First-principles data

We ran r²SCAN+rVV10 on a sheet of Sn2BiNbO6 (R3) (2 layers) and found that its hole mass (harmonic mean over directions) is 0.665 m_e.
We ran LDA on HfPtS2Se2 (Pm) (remark: doubtful) and found that its hole mass (harmonic mean over directions) is 0.706 m_e.
We ran optB88-vdW on GaSc2InO6 (R3) and found that its hole mass (harmonic mean over directions) is 3.149 m_e and its energy of mixing from GaIn3O6 and GaSc3O6 in the R3 structure is 12.69 meV/atom.
We ran AM05 on InGa3Al4O12 (R3) and found that its hole mass (harmonic mean over directions) is 2.236 m_e.
When Ag6BiSbSe6 (R3) is calculated with LAK, the hole mass (harmonic mean over directions) is 0.511 m_e.
We ran r²SCAN+D3(BJ) on PAsO4 (Pnma) (remark: doubtful) and found that its hole mass (harmonic mean over directions) is 3.444 m_e.
When ScCu2InO4 (C2/m) is calculated with PBEsol (remark: doubtful), the hole mass (harmonic mean over directions) is 3.259 m_e.
We ran LDA on CdHgZn2Se2S2 (Pm) (remark: doubtful: the gap is so narrow that the bands may be inverted) and found that its hole mass (harmonic mean over directions) is 0.111 m_e.
We ran LDA on K2Ag2TiTe4 (P42/mcm) (remark: doubtful) and found that its hole mass (harmonic mean over directions) is 0.431 m_e.
When a 2D slab of 3R-molybdenum diselenide (R3m) (number of layers: 4) is calculated with rVV10, the hole mass (harmonic mean over directions) is 0.954 m_e.
We ran optB86b-vdW on Mg2SnSiN4 (Pc) (remark: doubtful) and found that its hole mass (harmonic mean over directions) is 1.986 m_e.
When AlInGa2P3As (Pm) is calculated with LDA, the hole mass (harmonic mean over directions) is 0.174 m_e.
When SnBiSbTe4 (R3m) is calculated with r²SCAN, the hole mass (harmonic mean over directions) is 0.071 m_e.
We ran PBE on ZrSnN2Cl2 (C2/m) and found that its hole mass (harmonic mean over directions) is 1.581 m_e.
We ran PBE+D3(BJ) on a 2D slab of Hf3ZrS4Se4 (Pm) (1-layer) and found that its hole mass (harmonic mean over directions) is 0.200 m_e.
When Al3Sc4N7 (C2/m) is calculated with PBE, the hole mass (harmonic mean over directions) is 0.438 m_e.
When SnSiGeO6 (P1) is calculated with PBE (remark: doubtful), the hole mass (harmonic mean over directions) is 3.872 m_e.
We ran PBEsol on Na4Ta2NbBiO12 (I4/mmm) (remark: doubtful) and found that its hole mass (harmonic mean over directions) is 1.746 m_e.
We ran PBEsol on jadeite (NaAlSi2O6) (C2/c) and found that its hole mass (harmonic mean over directions) is 2.574 m_e.
When SnPbGe2Se4 (Pm) is calculated with PBEsol, the hole mass (harmonic mean over directions) is 0.341 m_e.
When a 2D slab of BiSbTe3 (C2/m) (1-layer) is calculated with PBE+D3(BJ), the hole mass (harmonic mean over directions) is 0.254 m_e.
We ran GFN1-xTB (tight binding) on Ge3C5 (P-43m) and found that its hole mass (harmonic mean over directions) is 0.578 m_e, its shear modulus (Hill average) is 142.4 GPa, its Young's modulus (Hill average) is 350.0 GPa, its highest zone-centre vibration of the computed cell is 825.2 cm⁻¹, its energy of mixing from C and Ge in the Fd-3m structure is 1171 meV/atom and its Poisson's ratio (Hill average) is 0.229.
When Cs4SnPb3I12 (Im-3m) is calculated with PBEsol, the hole mass (harmonic mean over directions) is 0.088 m_e.
When InAlO3 (R3c) is calculated with PBEsol+D3 (remark: doubtful), the hole mass (harmonic mean over directions) is 2.921 m_e.